First-principles data

| Compound | Symmetry | Theory | Result |
|---|---|---|---|
| Re1 Si4 Ta1 | F222 | HSE06 hybrid DFT | theoretical density 9.85 g/cc; ΔE vs. competing phases 156 meV atom⁻¹ |
| SnGeSb2Te2 | P3m1 | r2SCAN+rVV10 | theoretical density 6.34 g/cc; cohesive energy 3.11 eV per atom; N(E_F) 0.016 per eV per atom |
| As3 Na13 Sc2 | P-3m1 | r2SCAN meta-GGA | theoretical density 1.66 g/cc; ΔE vs. competing phases 125 meV atom⁻¹; cohesive energy 2.06 eV per atom; N(E_F) 0.42 per eV per atom |
| Al17 Ga3 Mo2 Nb1 Tc1 | P312 | r2SCAN meta-GGA | theoretical density 4.77 g/cc; ΔE vs. competing phases 50 meV atom⁻¹; cohesive energy 4.14 eV per atom; N(E_F) 0.17 per eV per atom |